[DFT-HSE06] rhombohedral Ca₂LaAg₂In₇ in #166 (remark: doubtful: it includes the strain energy of another functional's geometry): energy of formation = -0.38 eV/atom
[SevenNet-l3i5 (machine-learned potential)] tetragonal Co₂IrNi₃Ga₂ in #115: energy of formation = -0.16 eV/atom
[DFT-r2SCAN] trigonal InSnCu₂ in #164, P3̄m1 configuration, 25% heteroatomic pairs: energy of formation = 0.01 eV/atom
[DFT-r2SCAN] orthorhombic Zr₂CoRh in #65: energy of formation = -0.49 eV/atom
[DFT-r2SCAN] hexagonal TiMoInC in #186: energy of formation = -0.51 eV/atom
[DFT-PBEsol] hexagonal Hf₆Sb₂As in #189: energy of formation = -0.61 eV/atom
[rVV10] monoclinic C₇H₈P₄Te in #4: energy of formation = 0.11 eV/atom
[DFT-PBEsol] trigonal ordered Cs₀.₅K₀.₅ZnBi in #164: energy of formation = -0.26 eV/atom
[PET-OMat-S (machine-learned potential)] orthorhombic PbZn₃SeTe₃ in #38: energy of formation = -0.36 eV/atom
[DFT-PBEsol] hexagonal UAgSi in #194: energy of formation = 0.00 eV/atom
[DFT-r2SCAN] InSnO3 in P-31m: energy of formation = -1.62 eV/atom
[SevenNet-0 (machine-learned potential)] rhombohedral TiGaF₆ in #148: energy of formation = -2.94 eV/atom